Computed values

crystal; case; theory; remark; result
SiO₂ (amorphous); reaction Si-O + H2O → Si-OH + H-O of one molecule with one Si-O bond, one site chosen for a low-lying TS, d(Si–O) = 1.63 Å, ∠Si–O–Si = 117°, 4 O on the attacked Si, 2 Si on the leaving O; rev-vdW-DF2 on r²SCAN+rVV10 geometries; "barely checked against measurements; a learned potential made the glass; probably about 0.2 eV too low, to judge by coupled cluster on molecules; the attacked bond doesn't fully break"; "transition-state energy relative to the gas-phase molecule and pristine glass 0.37 eV; activation energy relative to the molecule's lowest-energy state next to the bond 0.70 eV"
amorphous Al2O3 with 7.2 OH per nm²; "reaction O-[C2H5]* + MoO2Cl2 → O-MoOCl2(O[C2H5])* at a full inhibitor layer of iodoethane (bound by EtI + H* → C2H5* + HI; 4.5 per nm²), less one molecule per cell,, 1.11 nm² cell"; rev-vdW-DF2//r²SCAN+rVV10; "not checked against measurements; one patch of a glass that a learned potential made; the slab has a lower form"; "transition-state energy relative to the separated reactants 1.57 eV; ΔE‡ (from the adsorbed state) 2.41 eV; reaction energy with the products still adsorbed, referenced to the separated reactants -0.67 eV"
TiN(100) (clean surface); "reaction Mo(PhEt)2 → Mo(PhEt)* + PhEt* (Mo(PhEt)2 = bis(ethylbenzene)molybdenum) at a full inhibitor layer of acetic acid (bound by AcOH → C2H3O2* + ½ H2; 5.6 per nm²), 1.78 nm² supercell"; rev-vdW-DF2//r²SCAN+rVV10; "not checked against measurements; from a constrained structure, not a true saddle; its electronic state is in doubt"; "transition-state energy relative to the separated reactants 6.77 eV; ΔE‡ (from the adsorbed state) 7.17 eV; shift of the transition-state energy by the inhibitor, inhibited less uninhibited surface, each at its best site 6.56 eV"
clean (110) facet of W; "reaction [C2H5O]* + HfCp(NMe2)3 → NMe2* + [C2H5O]Hf(C5H5)(NMe2)2 (HfCp(NMe2)3 = (cyclopentadienyl)tris(dimethylamido)hafnium) at a full inhibitor layer of ethanol (bound by EtOH → C2H5O* + ½ H2; 6.7 per nm²), 1.48 nm² supercell"; optB88-vdW//r²SCAN+rVV10; "not checked against measurements; an inhibitor lifts off the surface, over an unknown barrier; from a constrained structure, not a true saddle"; "transition-state energy relative to the separated reactants 3.88 eV; ΔE‡ (from the adsorbed state) 4.85 eV"
clean (0001) facet of Ru; "reaction SiH(NMe2)3 → Si(NMe2)3* + H* (SiH(NMe2)3 = tris(dimethylamino)silane) at a full inhibitor layer of (dimethylamino)trimethylsilane (bound by SiMe3(NMe2) → SiC5H14N* + ½ H2; 1.9 per nm²), 1.57 nm² supercell"; r²SCAN+rVV10; "not checked against measurements; from a constrained structure, not a true saddle; the inhibitors move aside, over an unknown barrier; the top may be a constrained point on the way into the layer"; transition-state energy relative to the separated reactants 0.21 eV
clean (110) facet of Mo; "reaction MoCl5 → MoCl4* + Cl* at a full inhibitor layer of ethanethiol (bound by EtSH → C2H5S* + ½ H2; 5.9 per nm²), 1.54 nm² supercell"; rev-vdW-DF2//r²SCAN+rVV10; "not checked against measurements; the inhibitors move aside, over an unknown barrier; the top may be a constrained point on the way into the layer"; transition-state energy relative to the separated reactants -0.54 eV
OH-terminated amorphous HfO₂ (6.7 OH nm⁻²); "reaction Hf(NMe2)4 → HfC8H24N4(H)* (in which the surface's O-H bond parts, with what it took from the surface in brackets; Hf(NMe2)4 = tetrakis(dimethylamido)hafnium) at a full inhibitor layer of iodoethane (bound by EtI → C2H5* + I*; 1.7 per nm²), 1.19 nm² supercell"; ωB97M-V//r²SCAN+rVV10; "not checked against measurements; from a constrained structure, not a true saddle; one patch of a glass that a learned potential made; other bonds change too"; "transition-state energy relative to the separated reactants -0.98 eV; shift of the transition-state energy by the inhibitor, inhibited less uninhibited surface, each at its best site 1.66 eV"
clean (111) facet of Cu; reaction Mo(cht)(CO)3 → Mo(cht)(CO)2* + CO* (Mo(cht)(CO)3 = tricarbonyl(cycloheptatriene)molybdenum), 0.88 nm² supercell; optB88-vdW//r²SCAN+rVV10; "r2SCAN+rVV10 missed its lab check on barriers; a higher saddle may lie on the way"; transition-state energy relative to the separated reactants -0.47 eV
Hf₂Si₂O₅N₂ (amorphous); reaction Hf-N + H2O → Hf-OH + H-N of one molecule with one Hf-N bond, one typical 2.12 Å bond, attacked Hf coordination: 3 O + 2 N, leaving N coordination: 1 Si + 2 Hf, angles to the bond at that N: 99°, 135°; r²SCAN+rVV10; "barely checked against measurements; a learned potential made the glass; probably about 0.2 eV too low, to judge by coupled cluster on molecules; the search is unsure in glasses with a metal; the attacked bond doesn't fully break"; "transition-state energy relative to the gas-phase molecule and pristine glass 0.63 eV; activation energy relative to the molecule's lowest-energy state next to the bond 0.43 eV"
amorphous Si3N4 with 4.3 NH2 and 4.3 NH per nm²; "reaction [C2H3O2]* + Ru(acac)3 → acac* + [C2H3O2]Ru(acac)2 (Ru(acac)3 = tris(acetylacetonato)ruthenium) at a full inhibitor layer of acetic acid (bound by AcOH + NH2* → C2H3O2* + NH3; 4.3 per nm²), less one molecule per cell,, 1.16 nm² cell"; r²SCAN+rVV10; "not checked against measurements; its edge-sharing tetrahedra may be unusually reactive; one patch of a glass that a learned potential made; the slab has a lower form"; "transition-state energy relative to the separated reactants 2.32 eV; ΔE‡ (from the adsorbed state) 3.50 eV; reaction energy with the products still adsorbed, referenced to the separated reactants 0.55 eV; E(separated products) − E(separated reactants) 0.82 eV"
hydroxylated monoclinic ZrO₂(-111) facet bearing 4.5 bridging OH groups per square nanometer; "reaction O-H* + Hf(NMe2)4 → O-Hf(NMe2)3* + HNMe2 (Hf(NMe2)4 = tetrakis(dimethylamido)hafnium) at a full inhibitor layer of trimethoxy(propyl)silane (bound by Si(nPr)(OMe)3 + H* → SiC5H13O2* + CH4O; 2.3 per nm²), less one molecule per cell,, 1.33 nm² supercell"; rev-vdW-DF2//r²SCAN+rVV10; not checked against measurements; "transition-state energy relative to the separated reactants -1.39 eV; ΔE‡ (from the adsorbed state) 0.24 eV; shift of the transition-state energy by the inhibitor, inhibited less uninhibited surface, each at its best site 0.50 eV; reaction energy with the products still adsorbed, referenced to the separated reactants -2.15 eV; E(separated products) − E(separated reactants) -2.39 eV"
TiO₂ (amorphous); reaction Ti-O + HF → Ti-F + H-O of one molecule with one Ti-O bond, one bond chosen for a low-lying TS, d(Ti–O) = 1.88 Å, ∠Ti–O–Ti = 94° and 131° from this bond, 6 O on the attacked Ti, 3 Ti on the leaving O; PBE0-D3(BJ) on r²SCAN+rVV10 geometries; "barely checked against measurements; a learned potential made the glass; probably about 0.2 eV too low, to judge by coupled cluster on molecules; the search is unsure in glasses with a metal; the attacked bond doesn't fully break; a higher saddle may lie on the way"; "transition-state energy relative to the gas-phase molecule and pristine glass 0.03 eV; activation energy relative to the molecule's lowest-energy state next to the bond 0.29 eV"